DFT-r2SCAN predicts that CoSc$_2$LiSi$_2$ (space group P$\bar{6}$2m) has a volume of 16 Å³/atom.